According to r2SCAN, Sr2Fr3F7 (I4/mmm, no. 139) has a formation enthalpy of -3.5 eV/atom. According to GW (G0W0 from r2SCAN), HgMgS2 (P3m1, no. 156) has a theoretical direct gap E_g^dir of 1.99 eV, a quasiparticle weight at the valence band maximum of 0.75, a Z factor at the conduction band edge of 0.79, a theoretical band gap including spin-orbit coupling of 1.96 eV and a theoretical direct band gap with SOC of 1.96 eV. According to r2SCAN+rVV10, PuTlTe2 (R-3m, no. 166) has an average volume per atom of 36 Å^3/atom. At the r2SCAN level, NpPd2K2S4 (C2/m, no. 12) shows an average volume per atom of 23 Å^3/atom. At the r2SCAN level, Al12Ga3Ag (P4/mmm, no. 123) shows an interband imaginary permittivity ε″ at 3 eV of 4.9 and an interband imaginary permittivity ε″ at 5 eV of 1.3. According to r2SCAN, NbPd9Zn2 (P4/mmm) has a bulk modulus K of 179 GPa. According to r2SCAN+rVV10, Nb2TaGa2S6 (R32, no. 155) has an electronic density of states N(E_F) with SO coupling of 0.25 per eV per atom. According to r2SCAN, SnCuPt6 (Fm-3m, no. 225) has a shear modulus of 66.9 GPa, a modulus of elasticity in tension of 183 GPa, a transverse contraction ratio of 0.37, a mass per unit volume of 18.2 g/cm^3, a bulk modulus of 232 GPa and an elastic anisotropy (universal index) of 0.31.